Calculated properties

| formula | symmetry | system | theory | result |
|---|---|---|---|---|
| SnSrTeO<sub>6</sub> | P312 | - | r2SCAN | phonon thermal conductivity κ<sub>ph</sub> in the direction where it is highest, from the Boltzmann equation with r2SCAN at room temperature 9.95 W/m-K |
| Mg2SnS4 | Pnma | - | r2SCAN | phonon thermal conductivity κ<sub>ph</sub> in the direction where it is highest, from the Boltzmann equation with r2SCAN at room temperature 3.47 W/m-K |
| copper cadmium gallium telluride CuCd<sub>2</sub>GaTe<sub>4</sub> | I-4 | temperature: 300 | r2SCAN+rVV10 | phonon thermal conductivity κ<sub>ph</sub> in the direction where it is highest, from the Boltzmann equation with r2SCAN at room temperature 4.78 W/m-K; r2SCAN-BTE orientationally averaged lattice thermal conductivity at room temperature in the isotopically pure limit 4.65 W/m-K; four-phonon contribution to the total scattering rate of heat-carrying phonons at room temperature (BTE, r2SCAN) 20.1 %; mean free path above which phonons carry half of the heat at room temperature (Boltzmann transport, r²SCAN) 156.8 nm; r2SCAN-BTE κ<sub>l</sub> ∥ a at room temperature 4.78 W/m-K; lattice thermal conductivity along the b axis at room temperature (BTE, r2SCAN) 4.78 W/m-K |
| strontium chromium nitride Sr<sub>5</sub>CrN<sub>5</sub> | C2/m | - | r2SCAN+rVV10 | phonon thermal conductivity κ<sub>ph</sub> in the direction where it is highest, from the Boltzmann equation with r2SCAN at room temperature 4.90 W/m-K |
| ScSb3Te6 | R-3m | - | r2SCAN+rVV10 | phonon thermal conductivity κ<sub>ph</sub> in the direction where it is highest, from the Boltzmann equation with r2SCAN at room temperature 1.91 W/m-K |
| CaSb<sub>2</sub>Te<sub>4</sub> | R-3m | - | r2SCAN+rVV10 | phonon thermal conductivity κ<sub>ph</sub> in the direction where it is highest, from the Boltzmann equation with r2SCAN at room temperature 2.68 W/m-K |
| In3AsS3 | Cm | - | r2SCAN+rVV10 | phonon thermal conductivity κ<sub>ph</sub> in the direction where it is highest, from the Boltzmann equation with r2SCAN at room temperature 3.62 W/m-K |
| ZnMg<sub>2</sub>Se<sub>2</sub>S | Cmc2<sub>1</sub> | - | r2SCAN | phonon thermal conductivity κ<sub>ph</sub> in the direction where it is highest, from the Boltzmann equation with r2SCAN at room temperature 11.18 W/m-K |
| GeSi<sub>2</sub>S<sub>6</sub> | C2/c | - | r2SCAN+rVV10 | phonon thermal conductivity κ<sub>ph</sub> in the direction where it is highest, from the Boltzmann equation with r2SCAN at room temperature 4.21 W/m-K |
| InMg<sub>2</sub>SbN<sub>4</sub> | Pmn2<sub>1</sub> | - | r2SCAN | phonon thermal conductivity κ<sub>ph</sub> in the direction where it is highest, from the Boltzmann equation with r2SCAN at room temperature 60.93 W/m-K |
| SrCaO<sub>4</sub> | C2 | - | r2SCAN+rVV10 | phonon thermal conductivity κ<sub>ph</sub> in the direction where it is highest, from the Boltzmann equation with r2SCAN at room temperature 6.07 W/m-K |
| 2H-WSe2 | P63/mmc | - | r2SCAN+D4 | phonon thermal conductivity κ<sub>ph</sub> in the direction where it is highest, from the Boltzmann equation with r2SCAN at room temperature 56.72 W/m-K |
| cadmium beryllium oxide Cd<sub>3</sub>BeO<sub>4</sub> | Pmn2<sub>1</sub> | - | r2SCAN | phonon thermal conductivity κ<sub>ph</sub> in the direction where it is highest, from the Boltzmann equation with r2SCAN at room temperature 5.69 W/m-K |
| BaGeS<sub>3</sub> | P2<sub>1</sub>/c | - | r2SCAN | phonon thermal conductivity κ<sub>ph</sub> in the direction where it is highest, from the Boltzmann equation with r2SCAN at room temperature 0.53 W/m-K |
| cadmium beryllium telluride CdBeTe<sub>2</sub> | I-42d | - | r2SCAN | phonon thermal conductivity κ<sub>ph</sub> in the direction where it is highest, from the Boltzmann equation with r2SCAN at room temperature 6.77 W/m-K |
| Zn<sub>2</sub>TeS | Cm | - | r2SCAN+rVV10 | phonon thermal conductivity κ<sub>ph</sub> in the direction where it is highest, from the Boltzmann equation with r2SCAN at room temperature 12.46 W/m-K |
| Sb<sub>2</sub>Te<sub>2</sub>S | R-3m | - | r2SCAN+rVV10 | phonon thermal conductivity κ<sub>ph</sub> in the direction where it is highest, from the Boltzmann equation with r2SCAN at room temperature 2.10 W/m-K |
| barium copper tin selenide BaCu<sub>2</sub>SnSe<sub>4</sub> | Ama2 | - | r2SCAN+rVV10 | phonon thermal conductivity κ<sub>ph</sub> in the direction where it is highest, from the Boltzmann equation with r2SCAN at room temperature 1.55 W/m-K |
| ruthenium phosphide RuP<sub>4</sub> | P2<sub>1</sub>/c | - | r2SCAN | phonon thermal conductivity κ<sub>ph</sub> in the direction where it is highest, from the Boltzmann equation with r2SCAN at room temperature 29.01 W/m-K |
| lead titanium oxide PbTi<sub>2</sub>O<sub>6</sub> | P-31m | temperature: 300 | r2SCAN | phonon thermal conductivity κ<sub>ph</sub> in the direction where it is highest, from the Boltzmann equation with r2SCAN at room temperature 7.16 W/m-K; r2SCAN-BTE orientationally averaged lattice thermal conductivity at room temperature in the isotopically pure limit 6.97 W/m-K; four-phonon contribution to the total scattering rate of heat-carrying phonons at room temperature (BTE, r2SCAN) 12.2 %; mean free path above which phonons carry half of the heat at room temperature (Boltzmann transport, r²SCAN) 65.6 nm; r2SCAN-BTE κ<sub>l</sub> ∥ a at room temperature 7.16 W/m-K; lattice thermal conductivity along the b axis at room temperature (BTE, r2SCAN) 7.16 W/m-K |
| CuPN2 | I-42d | - | r2SCAN | phonon thermal conductivity κ<sub>ph</sub> in the direction where it is highest, from the Boltzmann equation with r2SCAN at room temperature 16.97 W/m-K; lattice thermal conductivity enhancement on isotopic purification at room temperature (r2SCAN) 0.31 % |
| Zn4Te3Se | P-43m | - | r2SCAN+rVV10 | phonon thermal conductivity κ<sub>ph</sub> in the direction where it is highest, from the Boltzmann equation with r2SCAN at room temperature 13.50 W/m-K; κ<sub>L</sub> enhancement of the isotopically pure crystal over natural abundance at room temperature in r2SCAN with van der Waals interactions 3.3 % |
| silver beryllium tin selenide Ag<sub>2</sub>BeSnSe<sub>4</sub> | I-42m | - | r2SCAN+rVV10 | phonon thermal conductivity κ<sub>ph</sub> in the direction where it is highest, from the Boltzmann equation with r2SCAN at room temperature 1.07 W/m-K |
| Cd<sub>2</sub>SiS<sub>4</sub> | I-4 | temperature: 300 | r2SCAN+rVV10 | phonon thermal conductivity κ<sub>ph</sub> in the direction where it is highest, from the Boltzmann equation with r2SCAN at room temperature 5.21 W/m-K; r2SCAN-BTE orientationally averaged lattice thermal conductivity at room temperature in the isotopically pure limit 4.81 W/m-K; four-phonon contribution to the total scattering rate of heat-carrying phonons at room temperature (BTE, r2SCAN) 10.6 %; mean free path above which phonons carry half of the heat at room temperature (Boltzmann transport, r²SCAN) 124.6 nm; r2SCAN-BTE κ<sub>l</sub> ∥ a at room temperature 5.21 W/m-K; lattice thermal conductivity along the b axis at room temperature (BTE, r2SCAN) 5.21 W/m-K |